Computed values

- wurtzite GaN with Mg on 16.7% of the cation sites and Hf on 16.7% of the cation sites, (0001) film at 0% biaxial strain, one quasi-random Ga32Mg8Hf8N48 cell: r²SCAN+rVV10 average Born effective charge of Ga perpendicular to the c axis 2.69 e, mean Z*_33 of Ga (3 ∥ c) 2.80 e, average Born effective charge of Mg perpendicular to the c axis 1.88 e, mean Z*_33 of Mg (3 ∥ c) 2.04 e, average Born effective charge of Hf perpendicular to the c axis 3.51 e, mean Z*_33 of Hf (3 ∥ c) 3.97 e